DFT results

According to a mean-field microkinetic model on optB88-vdW//rev-vdW-DF2 (worse than guessing on published processes), thermal ALD of NbSi2 on Si-terminated NbSi2(10-12) from NbH3Cp2, then Si3H8 (doses: 10 Pa for 2 s then 100 Pa for 10 s, with 5 s purges) (remark: this model missed its lab check; the model has no sink for the precursor's carbon, so any that stays limits growth; saturation is unsure, as dense layers rebuild the surface; no growth of NbSi2, with solid SiC favoured; that may be false, as this functional puts deposition too far uphill) has a net growth per cycle (GPC) of Nb at 100 °C of 0.00 atoms/nm², a net growth per cycle (GPC) of Si at 100 °C of 0.00 atoms/nm², a net growth per cycle (GPC) of Nb at 200 °C of 0.00 atoms/nm², a net growth per cycle (GPC) of Si at 200 °C of 0.00 atoms/nm², a net growth per cycle (GPC) of Nb at 300 °C of 0.00 atoms/nm² and a net growth per cycle (GPC) of Si at 300 °C of 0.00 atoms/nm².